[G0W0@ωB97X-D3(BJ)//ωB97X-D3(BJ)] gaseous InMe(NH2)2, name: diamido(methyl)indium (remark: not checked against measurements): binding energy of the occupied level numbered 2 from the HOMO, degenerate sets counted once = 9.5 eV, binding energy of the occupied level numbered 3 from the HOMO, degenerate sets counted once = 10.4 eV, binding energy of the occupied level numbered 4 from the HOMO, degenerate sets counted once = 11.7 eV, binding energy of the occupied level numbered 5 from the HOMO, degenerate sets counted once = 14.1 eV, binding energy of the occupied level numbered 6 from the HOMO, degenerate sets counted once = 14.3 eV, binding energy of the occupied level numbered 7 from the HOMO, degenerate sets counted once = 15.7 eV
[G0W0@ωB97X-D3(BJ)//ωB97X-D3(BJ)] gaseous AlF3(C2H4), name: (ethylene)trifluoroaluminium (remark: not checked against measurements): binding energy of the occupied level numbered 2 from the HOMO, degenerate sets counted once = 14.3 eV, binding energy of the occupied level numbered 3 from the HOMO, degenerate sets counted once = 14.7 eV, binding energy of the occupied level numbered 4 from the HOMO, degenerate sets counted once = 14.8 eV, binding energy of the occupied level numbered 5 from the HOMO, degenerate sets counted once = 15.1 eV, binding energy of the occupied level numbered 6 from the HOMO, degenerate sets counted once = 15.1 eV, binding energy of the occupied level numbered 7 from the HOMO, degenerate sets counted once = 15.5 eV
[G0W0@ωB97X-D3(BJ)//ωB97X-D3(BJ)] gaseous AlBr, name: aluminium monobromide (remark: not checked against measurements): binding energy of the occupied level numbered 2 from the HOMO, degenerate sets counted once = 10.9 eV, binding energy of the occupied level numbered 3 from the HOMO, degenerate sets counted once = 13.4 eV, binding energy of the occupied level numbered 4 from the HOMO, degenerate sets counted once = 23.6 eV
[G0W0@ωB97X-D3(BJ)//ωB97X-D3(BJ)] gaseous GaCl2I, name: dichloroiodogallium (remark: not checked against measurements): binding energy of the occupied level numbered 2 from the HOMO, degenerate sets counted once = 11.7 eV, binding energy of the occupied level numbered 3 from the HOMO, degenerate sets counted once = 12.1 eV, binding energy of the occupied level numbered 4 from the HOMO, degenerate sets counted once = 12.8 eV, binding energy of the occupied level numbered 5 from the HOMO, degenerate sets counted once = 13.1 eV, binding energy of the occupied level numbered 6 from the HOMO, degenerate sets counted once = 13.6 eV, binding energy of the occupied level numbered 7 from the HOMO, degenerate sets counted once = 15.9 eV
[G0W0@ωB97X-D3(BJ)//ωB97X-D3(BJ)] gaseous TeMe(OtBu), name: (tert-butoxo)(methyl)tellurium (remark: not checked against measurements): binding energy of the occupied level numbered 2 from the HOMO, degenerate sets counted once = 9.7 eV, binding energy of the occupied level numbered 3 from the HOMO, degenerate sets counted once = 10.7 eV, binding energy of the occupied level numbered 4 from the HOMO, degenerate sets counted once = 11.5 eV, binding energy of the occupied level numbered 5 from the HOMO, degenerate sets counted once = 12.6 eV, binding energy of the occupied level numbered 6 from the HOMO, degenerate sets counted once = 13.1 eV, binding energy of the occupied level numbered 7 from the HOMO, degenerate sets counted once = 13.2 eV